Simulation summary

A gain peak (mostly the antisymmetric C-H stretch of CH3 bonded to Al) in the infrared difference spectrum (after less before, reacting groups only, field normal to the surface, 20 cm-1 line width) of the step O-SiMe3* + Al2Me6 → O-Al2Me5* + SiMe4 (earlier: SiMe3(NMe2) binds at O-H and loses NMe2 as HNMe2) on Q³ α-cristobalite SiO2(101) surface (4.9 SiOH nm⁻²) (simulation cell of 1.6 nm²) was studied in r²SCAN+rVV10 (remark: not checked against measurements; the product may have lower forms), where its IR intensity gain per cell, expressed as a single line of equal peak height equals 27 km/mol.